Simulation summary

V₂YLaO₈ (space group I-4m2), (1 0 0) surface plane, 7.3-Å-thick slab
functional: GGA-PBE
ionization energy: 7.15 eV

Zn₃VZr₂ (space group R-3m)
functional: GGA-PBE
mean atomic volume: 17.0 Å^3/atom